At the RPBE level, the Nb_Si defect in cubic CoSi₂ (Fm3̄m, #225) (remark: not checked against measurements) shows a formation energy relative to the most stable Nb site in the extreme Co-rich limit, where a native defect has zero formation energy of 0.02 eV, a formation energy relative to the most stable Nb site in the extreme Si-rich limit, where a native defect has zero formation energy of 0.48 eV and an E_f − E_f,min for Nb sites at mid-range chemical potentials of 0.25 eV.